First-principles data

compound  symmetry  method  Bi 6s electron count per atom (filled states)  mean energy of the filled bismuth 6s states measured from the valence band edge [eV]  Bi 6p electron count per atom (filled states)  mean energy of the filled bismuth 6p states measured from the valence band edge [eV]  V 3d electron count per atom (filled states)  mean energy of the filled vanadium 3d states measured from the valence band edge [eV]
CaBiVO₅  P2₁/c  r2SCAN  1.7  -7.67  1.3  -3.04  2.9  -3.15